First-principles data

- Ge6SiC (space group P3m1, trigonal), biaxially strained by +1.5% in the (0001) plane: DFT-HSE06 N(E) within ~0.2 eV of E_F 0.064 states/eV per atom, E(ε) − E(0) 5.435 meV per atom, avg. in-plane stress (+ = tension) 2.836 GPa
- Heusler FeCo2Ge (space group Fm-3m): DFT-r2SCAN N(E) within ~0.2 eV of E_F 0.153 states/eV per atom, mean Fermi velocity ⟨v_F⟩ 9.894 10⁵ m/s, degree of spin polarisation around E_F 96.71 %, maximum site-projected spin moment 3.143 μB
- Ru2CuZn (space group P4mm, tetragonal): DFT (LDA) N(E) within ~0.2 eV of E_F 0.479 states/eV per atom, mean Fermi velocity ⟨v_F⟩ 4.594 10⁵ m/s
- Co3PtN (space group Pm-3m, cubic): OFR2 N(E) within ~0.2 eV of E_F 0.952 states/eV per atom, degree of spin polarisation around E_F -70.00 %, maximum site-projected spin moment 1.557 μB
- LaYCo (space group Immm, orthorhombic): r²SCAN+rVV10 N(E) within ~0.2 eV of E_F 0.820 states/eV per atom
- Hf2Ta2CN3 (space group Pmmm): rev-vdW-DF2 N(E) within ~0.2 eV of E_F 0.332 states/eV per atom
- orthorhombic nickel germanide (space group Pnma, orthorhombic), -3% strain applied along the [010] axis: DFT-PBEsol N(E) within ~0.2 eV of E_F 0.311 states/eV per atom, uniaxial stress (tension positive) -1.992 GPa
- D022 TaNi3 (space group I4/mmm), -2.4% biaxial strain in the (100) plane: DFT-HSE06 N(E) within ~0.2 eV of E_F 0.266 states/eV per atom, mean Fermi velocity ⟨v_F⟩ 6.305 10⁵ m/s, E(ε) − E(0) 14.63 meV per atom, avg. in-plane stress (+ = tension) -8.572 GPa
- NbRu3Al2 (space group Cmmm, orthorhombic): DFT-HSE06 N(E) within ~0.2 eV of E_F 0.209 states/eV per atom
- CaLaAuCu (space group F-43m, cubic): SOGGA N(E) within ~0.2 eV of E_F 0.673 states/eV per atom, mean Fermi velocity ⟨v_F⟩ 4.695 10⁵ m/s, G_Hill 25.16 GPa, Young's modulus (Voigt–Reuss–Hill average) 66.68 GPa, elastic stiffness coefficient c11 91.57 GPa, elastic stiffness coefficient c12 49.61 GPa
- LaGaZn (space group C2/m, monoclinic), lattice parameters set to LaGaAl values: DFT-HSE06 N(E) within ~0.2 eV of E_F 0.504 states/eV per atom
- NbCoGe (space group P6_3mc, hexagonal): DFT-PBEsol N(E) within ~0.2 eV of E_F 0.269 states/eV per atom, G_Hill 98.58 GPa, Young's modulus (Voigt–Reuss–Hill average) 252.2 GPa, elastic stiffness coefficient c11 350.3 GPa, elastic stiffness coefficient c12 153.7 GPa, elastic stiffness coefficient c13 121.7 GPa
- MnGa2Sn6 (space group P-62m, hexagonal): HSE12 (remark: not the ground state) N(E) within ~0.2 eV of E_F 0.406 states/eV per atom, maximum site-projected spin moment 4.473 μB
- Heusler MnFe2Si: MS2 N(E) within ~0.2 eV of E_F 0.817 states/eV per atom, mean Fermi velocity ⟨v_F⟩ 1.615 10⁵ m/s, degree of spin polarisation around E_F 99.94 %, maximum site-projected spin moment 2.334 μB
- WRu3N4 (space group P3m1, trigonal), lattice parameters set to WMo3N4 values: HISS+SOC N(E) within ~0.2 eV of E_F 0.233 states/eV per atom
- SrPdAuSi2 (space group I-4m2, tetragonal), -2.4% strain applied along the [110] axis: rev-vdW-DF2 N(E) within ~0.2 eV of E_F 0.454 states/eV per atom, E(ε) − E(0) 2.906 meV per atom, uniaxial stress (tension positive) -2.120 GPa